Crystal  Space group  Case  Theory  Remark  Result
Cu2NiV2O8  P21/c  temperature: 300  r²SCAN  without scattering by spins  lattice thermal conductivity in its best direction at 300 K by the Boltzmann equation in r2SCAN 7.32 W/(m K); mean lattice thermal conductivity with one isotope of each element at 300 K by the Boltzmann equation in r2SCAN 6.10 W/(m K); lattice thermal conductivity along a at 300 K by the Boltzmann equation in r2SCAN 6.65 W/(m K); lattice thermal conductivity along b at 300 K by the Boltzmann equation in r2SCAN 7.32 W/(m K); lattice thermal conductivity along c at 300 K by the Boltzmann equation in r2SCAN 5.62 W/(m K)
Se5S  C2, No. 5  temperature: 300  r²SCAN+rVV10  -  lattice thermal conductivity along c at 300 K by the Boltzmann equation in r2SCAN 2.97 W/(m K)
CdIn3AsSe4  C2221  -  r²SCAN+rVV10  -  magnetic moment 0.00 μB per atom
Sc3O2S2  R-3m  -  r²SCAN  -  width of the clear window above the lowest plasmon 0.00 eV; width of the hyperbolic range of photon energy 0.97 eV; chroma C* 7; lightness L* 48; redness a* -3; yellowness b* -6
CaSn2(OH)6  R-3, No. 148  -  r²SCAN  -  shear modulus 7 GPa; Young's modulus 19 GPa
Sb2PTe3I3  P31m, No. 157  -  rev-vdW-DF2  -  volume 34.5 Å³ per atom
Zn3TeO6  R-3, No. 148  -  r²SCAN  -  magnetic moment 0.00 μB per atom
BePdSe2(100) surface  P-4m2, No. 115  -  r²SCAN  may be polar  surface energy 0.73 J/m²
CrMoSiO6  P42nm, No. 102  -  r²SCAN+U  -  magnetic moment 0.00 μB per atom
Si3As2O9  P-62c, No. 190  -  r²SCAN  -  magnetic moment 0.00 μB per atom
CuAuWTe4  Ama2, No. 40  -  strained cells' levels (r²SCAN, without spin-orbit coupling)  -  holes' deformation potential 2.0 eV
KMgGaAl2P4  R3m, No. 160  temperature: 300  Boltzmann equation in PET-MAD, on a structure that the potential relaxed and DFT didn't  -  share of the lattice thermal conductivity that is tunnelling between modes at 300 K by the Boltzmann equation in a learned potential 1.50 %; share of the heat-carrying phonons' scattering that is by four-phonon collisions at 300 K by the Boltzmann equation in a learned potential 10.4 %; free path beyond which half of the heat is carried at 300 K by the Boltzmann equation in a learned potential 28.9 nm; lattice thermal conductivity along a at 300 K by the Boltzmann equation in a learned potential 11.27 W/(m K); lattice thermal conductivity along b at 300 K by the Boltzmann equation in a learned potential 11.27 W/(m K); lattice thermal conductivity along c at 300 K by the Boltzmann equation in a learned potential 2.79 W/(m K)